First-principles data

Q: What does r²SCAN+rVV10 give for CeTeCl (Pnma)?
A: The crystal density is 6.09 g cm⁻³, the energy above the convex hull of competing phases is -34 meV per atom and the E$_{coh}$ is 4.95 eV/atom.

Task: estimate the r²SCAN+rVV10 result for tetragonal Cu$_2$BeGeSe$_4$ (#82).
Answer: crystal density 5.45 g cm⁻³, energy above the convex hull of competing phases 7 meV per atom and E$_{coh}$ 3.83 eV/atom

Task: estimate the r²SCAN result for monoclinic Ca$_3$Lu$_4$O$_9$ (#12).
Answer: crystal density 7.45 g cm⁻³, energy above the convex hull of competing phases 40 meV per atom and E$_{coh}$ 6.65 eV/atom

Q: What does r²SCAN+rVV10 give for monoclinic GeSiS$_3$ (#14)?
A: The crystal density is 2.83 g cm⁻³, the energy above the convex hull of competing phases is 26 meV per atom and the E$_{coh}$ is 4.15 eV/atom.

Q: What does r²SCAN give for tetragonal HfIr$_5$Ga$_2$ (#139)?
A: The crystal density is 18.20 g cm⁻³, the E$_{coh}$ is 6.59 eV/atom and the DOS at E$_F$ is 0.352 per eV per atom.

Q: What does r²SCAN give for L12 NbRu$_3$?
A: The crystal density is 11.33 g cm⁻³, the energy above the convex hull of competing phases is 46 meV per atom, the E$_{coh}$ is 6.48 eV/atom and the DOS at E$_F$ is 1.03 per eV per atom.

Task: estimate the r²SCAN result for L10 NiCu.
Answer: crystal density 9.32 g cm⁻³, energy above the convex hull of competing phases 80 meV per atom, E$_{coh}$ 4.19 eV/atom and DOS at E$_F$ 0.92 per eV per atom

Task: estimate the r²SCAN+rVV10 result for tetragonal KPtGa (#129).
Answer: crystal density 6.88 g cm⁻³, E$_{coh}$ 3.80 eV/atom and DOS at E$_F$ 0.345 per eV per atom

Task: estimate the r²SCAN result for Pt4In (P4/mmm).
Answer: crystal density 18.59 g cm⁻³, energy above the convex hull of competing phases 6 meV per atom, E$_{coh}$ 5.37 eV/atom and DOS at E$_F$ 0.84 per eV per atom

Q: What does r²SCAN+rVV10 give for hexagonal KBiO$_3$ (#182)?
A: The crystal density is 5.81 g cm⁻³, the energy above the convex hull of competing phases is 8 meV per atom and the E$_{coh}$ is 3.71 eV/atom.

Task: estimate the r²SCAN+U result for tetragonal NiAs$_2$O$_4$ (#135).
Answer: crystal density 4.70 g cm⁻³ and energy above the convex hull of competing phases -40 meV per atom

Task: estimate the r²SCAN result for PdZn15P32 (P1).
Answer: crystal density 3.67 g cm⁻³, energy above the convex hull of competing phases 31 meV per atom and E$_{coh}$ 3.12 eV/atom

Task: estimate the BEEF-vdW result for hexagonal Pt$_4$Sn$_5$ (#194).
Answer: crystal density 11.41 g cm⁻³, energy above the convex hull of competing phases 14 meV per atom and DOS at E$_F$ 0.36 per eV per atom

Q: What does r²SCAN+rVV10 give for tetragonal KZr$_4$Ge$_4$Sb$_2$Te$_2$ (#139)?
A: The crystal density is 6.68 g cm⁻³, the E$_{coh}$ is 4.82 eV/atom and the DOS at E$_F$ is 0.255 per eV per atom.

Task: estimate the r²SCAN result for cubic WC (#221).
Answer: crystal density 13.13 g cm⁻³, energy above the convex hull of competing phases 865 meV per atom, E$_{coh}$ 7.10 eV/atom and DOS at E$_F$ 0.62 per eV per atom
When WC (hexagonal, P-6m2) is measured, the density is 15.72 g/cm³ and the cohesive energy is 8.31 eV per atom (atomization energy from thermochemical data at 298 K).

Task: estimate the r²SCAN result for rhombohedral Y$_3$Pd$_4$ (#148).
Answer: crystal density 7.98 g cm⁻³, energy above the convex hull of competing phases -8 meV per atom, E$_{coh}$ 5.04 eV/atom and DOS at E$_F$ 0.39 per eV per atom

Task: estimate the r²SCAN+U result for CuMo2O6 (P-1).
Answer: crystal density 4.54 g cm⁻³

Q: What does r²SCAN give for rhombohedral PbZn$_2$GeO$_6$ (#146)?
A: The crystal density is 7.66 g cm⁻³, the energy above the convex hull of competing phases is 67 meV per atom and the E$_{coh}$ is 4.09 eV/atom.

Q: What does r²SCAN give for Al2Si2O7 (C2/m)?
A: The crystal density is 3.43 g cm⁻³ and the E$_{coh}$ is 6.39 eV/atom.
As measured, Al2Si2O7 (metakaolinite) has a density of 2.6 g/cm³ (298 K).

Q: What does r²SCAN give for rhombohedral Zr$_4$Mn$_3$Fe$_3$Ni$_2$ (#166)?
A: The crystal density is 7.34 g cm⁻³, the energy above the convex hull of competing phases is 57 meV per atom, the E$_{coh}$ is 4.84 eV/atom and the DOS at E$_F$ is 0.84 per eV per atom.

Task: estimate the r²SCAN result for rhombohedral Ag$_{21}$Cd$_3$Si$_7$BO$_{32}$ (#146).
Answer: crystal density 6.62 g cm⁻³, energy above the convex hull of competing phases 49 meV per atom, E$_{coh}$ 4.28 eV/atom and DOS at E$_F$ 0.33 per eV per atom

Task: estimate the r²SCAN result for rhombohedral ThPt$_3$ (#166).
Answer: crystal density 17.73 g cm⁻³, energy above the convex hull of competing phases 115 meV per atom, E$_{coh}$ 6.78 eV/atom and DOS at E$_F$ 0.32 per eV per atom

Task: estimate the optB86b-vdW result for rhombohedral Y$_3$O$_3$(OH)Se (#166).
Answer: crystal density 5.18 g cm⁻³ and energy above the convex hull of competing phases 22 meV per atom

Task: estimate the r²SCAN result for orthorhombic ordered Ta$_{0.5}$Nb$_{1.5}$CoSi$_2$ (#25).
Answer: crystal density 8.20 g cm⁻³, energy above the convex hull of competing phases 8 meV per atom, E$_{coh}$ 6.21 eV/atom and DOS at E$_F$ 0.58 per eV per atom